crystal, space group, case, functional, remark, result
vapor-phase CuCl(CO) splitting into neutral CuCl and CO fragments, -, -, ωB97M-V//ωB97X-D3(BJ), not checked against measurements, bond dissociation energy (BDE) at 0 K 1.60 eV
rutile-type iridium oxide, -, -, TASK, not checked against measurements, "resistivity–mean free path product for transport along a, constant-λ approximation 10.6 ×10⁻¹⁶ Ω m²; product of bulk resistivity and electron mean free path for current along c, with constant mean free path 16.2 ×10⁻¹⁶ Ω m²; product of bulk resistivity and electron mean free path, averaged over current directions, with constant mean free path 12.0 ×10⁻¹⁶ Ω m²"
the gas-phase dissociative ionization e⁻ + 4-ClC6H4NH2 → C6H4Cl⁺ (SMILES Clc1cc[c]cc1) + NH2 + 2 e⁻, -, parent molecule: 4-chloroaniline, CCSD(T)//ωB97X-D3(BJ), -, minimum energy thermochemically required for the reaction at 0 K 12.95 eV
beta-silicon nitride, No. 176, "Ptᵢ defect, charge -1, spin 1/2, about C3h symmetry, nucleus: N with 3 Si at 1.73 to 1.74 Å, 5.99 Å from the atom with the most spin, mean of 6 alike", PBEsol on HSE06 geometries, this charge is never the stable one, isotropic hyperfine parameter A_iso of ¹⁴N 0.94 MHz; axial part b of the ¹⁴N hyperfine interaction (A∥ = a_iso + 2b) 0.09 MHz; e²Qq/h (¹⁴N) -2.23 MHz; Voronoi spin population of the atom 0.002 electrons
Ga₂O₃ with an amorphous structure, -, "Ga atom (bonded to 4 O; 3.52 Å from the defect) at an O vacancy holding one H (charge +1; as H on metal; the missing O was bonded to 3 Ga; nearest metals Ga at 1.8 Å, Ga at 2.0 Å, Ga at 2.9 Å, Ga at 3.0 Å and Ga at 3.4 Å)", r2SCAN meta-GGA, such values missed their lab check; a learned potential made the glass, C_Q (e²qQ/h) of ⁷¹Ga -12.8 MHz; asymmetry parameter η of the electric field gradient tensor 0.79
amorphous indium-zinc oxide (1:3 In:Zn), -, "Zn atom (with a share of the trapped electrons; neighbours O at 1.98, 2.06 and 2.07 Å; nearest metal Zn at 2.61 Å; 1.7 Å from the defect) at an O vacancy (charge 0; the missing O was bonded to 1 In and 3 Zn; nearest metals Zn at 1.7 Å, Zn at 1.8 Å, In at 2.0 Å, Zn at 2.4 Å and In at 3.3 Å)", r2SCAN meta-GGA, such values missed their lab check; a learned potential made the glass, ⁶⁷Zn quadrupole coupling C_Q (eQV_zz/h) 10.6 MHz; asymmetry parameter η of the electric field gradient tensor 0.59
gas-phase dissociative electron attachment e⁻ + ZnEt(NEt2) → ZnEt⁻ + NEt2, -, -, B2GP-PLYP-D3(BJ)//ωB97X-D3(BJ), not checked against measurements, minimum energy thermochemically required for the reaction at 0 K 2.31 eV
single F-for-O substitution in an amorphous oxide with cation composition In:Ga:Zn = 1:1:2, -, "at an O site originally bonded to Ga at 1.84 Å, Ga at 1.88 Å, Zn at 1.97 Å", HISS, a learned potential made the glass; not checked against measurements; one site in one model; includes a lasting rearrangement of the glass, "energy of reaction of ½F₂ with the oxygen vacancy of charge 0 to give a filled site of charge +1 (Fermi level at the bottom of the conduction band, negative if energetically favourable) -4.80 eV; energy of reaction of ½F₂ with the oxygen vacancy of charge +2 to give a filled site of charge +1 (Fermi level at the bottom of the conduction band, negative if energetically favourable) -4.59 eV"
the gas-phase reaction InMe2(NHMe) → InHMe2 + HN=CH2, -, -, transition-state theory on ωB97M(2)//PBE0-D3(BJ), not checked against measurements, "log10 of the first-order rate coefficient at the high-pressure limit, in s⁻¹, at 200 °C -3.6; log10 of the first-order rate coefficient at the high-pressure limit, in s⁻¹, at 300 °C -0.7; log10 of the first-order rate coefficient at the high-pressure limit, in s⁻¹, at 400 °C 1.3"
"H/Si(001)-(2×1), H-covered everywhere but the reaction site", -, "reaction SiH2Cl2(g) → SiHCl2* + H* (dissociative adsorption) at the two atoms of one dimer (bare Ge and bare Ge), 2.36 nm² cell", RPBE//r²SCAN+rVV10, not checked against measurements, "adsorption energy prior to reaction, negative for binding 0.12 eV; energy of reaction, from isolated reactants to product -1.01 eV"
gas-phase reaction SiH3(CH2SiMe3) → SiH2 + SiMe4, -, -, r²SCAN-D4//PBE0-D3(BJ), -, 298 K reaction enthalpy 251.2 kJ mol⁻¹
the reaction Al(CH3)2Cl* → Al(CH3)Cl* + CH3* on Al-terminated θ-CuAl2(001) precovered with 2.2 acac per nm², -, "1.83 nm² cell, acac: acetylacetonate", harmonic transition-state theory on optB88-vdW//rev-vdW-DF2, "the same calculation in rev-vdW-DF2 missed its lab check on clean surfaces' barriers; the layer has a lower arrangement that the search missed; the surface itself rearranges; any barrier to entering the layer is left out; may be too fast, as any rise to the separated fragments isn't counted", "log10 of the probability of reaction per impinging gas molecule at 300 °C, provided the layer does not block it -0.1"
"hexafluoroacetylacetone (enol) adsorbed on Ge(100)-(2×1), with one H on each dimer atom", -, "coverage 0.78 per nm², intact", HSE06-D3//r²SCAN+rVV10, not checked against measurements, Ead (negative values indicate attraction to the surface) -0.40 eV
"freestanding (100)-oriented Hf₀.₅Zr₀.₅O₂ thin film 6 cation layers thick, cut from the ferroelectric orthorhombic Pca2_1 phase", -, "polar axis c, Hf and Zr in alternate planes, with 1 × (O replaced by 2 F) on each face per 26 Å² cell", PBEsol on r²SCAN+rVV10 geometries, not checked against measurements, "surface energy (mean of both faces, relative to the crystal and free HF and H2O at 0 K) 0.0 J/m2; relative energy ΔE with the bulk m-phase (P21/c) and isolated HF and H₂O at 0 K as reference states 57.0 meV per cation; polymorph energy of the bulk from which the slab was cut, measured from the monoclinic (P21/c) bulk 55.2 meV per cation; total-energy change per oxygen atom of the bare film replaced by 2 F, with uptake of HF and release of H₂O (exothermic if negative) -2.447 eV; vacuum level offset ΔE_vac (positive polar face minus negative polar face) -0.18 eV"
amorphous In-Ga-Zn-O (In:Ga:Zn = 3:1:2), -, "In atom (bonded to 5 O at 2.01 to 2.27 Å), defect-free, quenched sample 5", LAK on r²SCAN geometries, "such values missed their lab check, which had only other elements; a learned potential made the glass", ¹¹⁵In NMR quadrupolar coupling parameter C_Q -266 MHz
diamond cubic Si, Fd-3m, "interstitial Mg, net spin 1 μB at charge +1 and 0 μB at charge 0", HSE06 hybrid DFT, depends on the cell's size; such energies were too low in their lab check, "vertical PL energy, valence band hole captured by the defect at q = 0 1.10 eV; vertical valence-band-to-defect transition energy, initial charge +1 1.10 eV"
low-density a-InGaZnO₄ model with ρ = 5.24 g·cm⁻³, -, "In atom (bonded to 4 O at 2.04 to 2.12 Å), defect-free, quenched sample 1", r²SCAN with semicore states, "such values missed their lab check, which had only other elements; a learned potential made the glass", ¹¹⁵In NMR quadrupolar coupling parameter C_Q -236 MHz
amorphous In-Ga-Zn-O (In:Ga:Zn = 3:1:1), -, "O atom (bonded to 2 In, 1 Ga and 1 Zn at 1.98 to 2.20 Å), defect-free, quenched sample 1", LAK on r²SCAN geometries, such values missed their lab check; a learned potential made the glass, electric quadrupole coupling constant C_Q of the O-17 nucleus -1.43 MHz
a free-standing (110) film of 4 cation layers cut from rutile (P42/mnm) TiO2, -, "at -2% biaxial strain, bare", LDA on r²SCAN+rVV10 geometries, not checked against measurements; these methods wrongly put other TiO2 phases below rutile, energy relative to the bulk rutile (P42/mnm) phase without strain 210.7 meV per cation; energy of the equally strained crystal that it was cut from relative to the bulk rutile (P42/mnm) phase without strain 5 meV per cation
gas-phase dissociation AlH(tBu) → Al(tBu) + H, -, -, r²SCAN-D4//ωB97X-D3(BJ), not checked against measurements, bond dissociation energy (BDE) at 0 K 2.23 eV
orthorhombic-phase Hf₀.₅Zr₀.₅O₂ with TiN(111) top and bottom electrodes and 5.6 O atoms added per nm², -, "Ti atom (bonded to 3 N at 1.99 to 2.09 Å, 2 O at 2.15 Å and 1 F at 2.42 Å; bonded to the added F; in the electrode's outer plane that the polarization points away from) at F on O's site (1.3 Å outside the electrode's outer plane that the polarization points away from) in a stack", r2SCAN meta-GGA, one small model of the interface; the oxide has a head-to-head domain wall, ground-state Bader charge of Ti 1.75 e
sinoite (disilicon dinitride oxide), -, Ni_Si defect, DD-RSH-CAM, -, nearest-neighbor Ni-O distance (charge state +2) 1.83 Å; off-center displacement of Ni (charge state +2) 0.27 Å; nearest-neighbor Ni-O distance (charge state +1) 1.78 Å; off-center displacement of Ni (charge state +1) 0.20 Å; nearest-neighbor Ni-O distance (charge state 0) 1.75 Å; off-center displacement of Ni (charge state 0) 0.13 Å
rhodium (Rh), No. 225, "migration of the iodine interstitial, on the way I takes a site of Rh and pushes that atom out, under 1 bar each of HI and H2, as if the solution stayed dilute and no compound formed", PBEsol + harmonic transition-state theory on rescaled r²SCAN geometries and vibrations, "not checked against measurements; the small cell strains the interstitial, raising its energy; the small cell strains the saddle, raising its energy; one saddle of the network is mostly a move of host atoms, with an assumed prefactor; the barrier differs much at the rougher settings that chose the path", common logarithm of the permeability coefficient in atoms per metre per second at 100 °C -111.1; common logarithm of the permeability coefficient in atoms per metre per second at 400 °C -53.8; common logarithm of the permeability coefficient in atoms per metre per second at 800 °C -27.1
"Ca and Ti co-doped wurtzite AlN (16.7% and 16.7% of cation sites, respectively)", -, "(0001) film at -1% biaxial strain, one quasi-random Al32Ca8Ti8N48 cell", r2SCAN meta-GGA, not checked against measurements, "open-circuit LA velocity along c, vL^D 9.05 km/s"
gas-phase reaction BI → B + I, -, -, a collision-limit estimate on ωB97M(2)//PBE0-D3(BJ), not checked against measurements, "log10 k∞ (s⁻¹), upper bound, 200 °C -20.9; log10 k∞ (s⁻¹), upper bound, 300 °C -14.6; log10 k∞ (s⁻¹), upper bound, 400 °C -10.2"
Mo(110)-(2×1) with 0.5 ML of O in threefold hollow sites, -, "surface Mo atom (bonded to 2 O and 10 Mo, and to O of the adsorbate; 1.1 Å below the adsorbate-free surface's top heavy atom) beside reacted W(CO)6 (split into C5O5W (on Mo and O) and CO (on Mo)), coverage 0.89 per nm²", RPBE ΔSCF on r²SCAN+rVV10 geometries, "its lab check passed, but had no case like this; other products may be lower", Fermi-referenced Mo 3d5/2 XPS binding energy calibrated to a single measured peak 228.24 eV; EB(Mo 3d5/2) − EB(substrate Mo 3d5/2) 0.34 eV
gas-phase dissociation SiMe(OH)3⁺ → SiMe(OH)2⁺ + OH, -, -, ωB97M-V//ωB97X-D3(BJ), not checked against measurements, dissociation energy at 0 K 2.10 eV
free pair of neutral palladium and osmium atoms, -, "lowest electronic state found, relative to the separate atoms", scalar-relativistic Hartree-Fock, not checked against measurements, interatomic potential at 0.4 Å 7854.8 eV; interatomic potential at 0.45 Å 5431.0 eV; interatomic potential at 0.5 Å 3850.9 eV; interatomic potential at 0.6 Å 2088.9 eV; interatomic potential at 0.7 Å 1197.9 eV; interatomic potential at 0.8 Å 697.6 eV
gaseous TaFCl2, -, name: dichlorofluorotantalum, r²SCAN-D4//ωB97X-D3(BJ), not checked against measurements, VDE (anion) 1.31 eV
pristine W(110), -, "reaction Hf(NMe2)4 → C8H23HfN4* + H* (by C-H scission; Hf(NMe2)4 = tetrakis(dimethylamido)hafnium) at a full inhibitor layer of benzaldehyde (bound by benzaldehyde → C7H5O* + ½ H2; 2.0 per nm²), less one molecule per cell,, 1.48 nm² cell, gas at 10 Pa", transition-state theory on optB88-vdW//r²SCAN+rVV10, not checked against measurements; with estimated vibrations, "common logarithm of the net per-site reaction rate in s⁻¹ at 150 °C, competition from other reactions ignored 3.6; common logarithm of the net per-site reaction rate in s⁻¹ at 250 °C, competition from other reactions ignored 4.0; common logarithm of the net per-site reaction rate in s⁻¹ at 350 °C, competition from other reactions ignored 3.2"
copper (Cu), No. 225, "in shear on (001) along [100], other stresses relaxed", r2SCAN meta-GGA, -, change in volume when sheared to 12.2% strain 1.0 %
CNH* dissociation to CN* and H* on NiSi(010) with mixed Ni/Si termination (indexed with b < a < c), -, -, rev-vdW-DF2, this method missed its lab check, "forward barrier Ea,fwd, referenced to the adsorbed reactant 0.87 eV"